HfZr₂VN₄ in P6̄m2, No. 187 by HSE -> calculated band gap 0.0 eV
BaAu₂InS₄ in I222, No. 23 by r²SCAN -> V/N 25 Å³/atom
CsCl-type CoSi in Pm-3m by HSE -> D(E) averaged from about 0.2 eV below to about 0.2 eV above EF 0.099 states/eV per atom, spin polarization near the Fermi level 48.65 %, maximum local spin moment 1.085 μB
KGaSe₂ in C2/c, No. 15, +2.4% biaxial strain in the (001) plane, other dimensions held by r²SCAN (remark: without LO-TO splitting) -> highest Γ-point phonon frequency 282 cm⁻¹
BeSnSb₂ in I4̄2d, No. 122 by PET-OMAD-S (machine-learned potential) -> V/N 27 Å³/atom
RbNaLiSb in R3m by GGA-PBEsol -> E_form -0.4 eV/atom
NbW3 in Immm, at 2 GPa by HSE (remark: without LO-TO splitting) -> highest Γ-point phonon frequency 273 cm⁻¹
LuCuOS in Cmme, No. 67 by HSE -> me* 0.60 m_e
SrCd₃C₄N₈ in R3̄m, No. 166 by PET-OMAD-S (machine-learned potential) -> V/N 14 Å³/atom
BeCd₅Te₆ in R3, No. 146 by GLLB-SC -> calculated band gap 1.8 eV
Ta₁₀PdPt in C2/m, No. 12 by OFR2 (remark: doubtful: it includes the strain energy of another functional's geometry) -> E_form -0.2 eV/atom
Hf₂GaN in R3m, No. 160, at 10 GPa by r²SCAN -> unit-cell parameter a 3.135 Å, lattice parameter c 20.63 Å, crystallographic density Dx 12.51 g/cm^3, mean nearest-neighbour (NN) spacing 2.358 Å, shortest center-to-vertex distance in the Hf coordination polyhedron 2.194 Å, d_max from Hf to its first coordination shell 2.225 Å
Hf2ZrCo3Ni3Ga3 in Imm2 by HSE -> magnetic moment per atom 0.5 μB per atom
In₂Ga₅P₃As₄ in R3m, No. 160 by LDA -> calculated band gap 0.2 eV
YLa in P3̄m1, No. 164 by r²SCAN -> calculated band gap 0.0 eV; vs experimental value: YLa (phase not stated): band gap 0 eV (a metal, no gap)
Al₅N₂AsSb₂ in R3m, No. 160 by r²SCAN (remark: without LO-TO splitting) -> highest Γ-point phonon frequency 712 cm⁻¹